First-principles data

Task: estimate the r2SCAN result for a Si vacancy near the SiO₂/Si(111) interface (8.0 Å into the Si from interface 1, Si coordination 4) (remark: one site in one model; shallow levels aren't counted; a nearby site is lower; a lower state of another sort isn't counted).
Answer: stable charge with the Fermi level at the VBM of Si 0.00 e and stable charge with the Fermi level at the CBM of Si -2 e